Calculated properties

At the DFT (r2SCAN) level, SrP2O6(011) (P21/c) (terminated by O over PO2) shows a calculated band gap at the surface of 4.63 eV.
At the r2SCAN with HSE06 band edges level, a Nd_Zn center in rutile ZnF2 (at the defect's most favorable μ limit) shows a formation energy (charge +1, Fermi level at VBM) of -3.06 eV, a formation energy (charge 0, Fermi level at VBM) of 2.98 eV and a formation energy (charge -1, Fermi level at VBM) of 9.04 eV.
At the DFT (r2SCAN) level, the vanadium–zinc anti-site defect pair in ZnV2O6 (Pbcn) (charge: 0) shows an E_f (close antisite pair) of 1.68 eV.
At the DFT (r2SCAN) level, a randomly substituted solid solution of Zr0.75La0.25Ge (Pnma) shows a volume per atom of 20.8 Å^3/atom.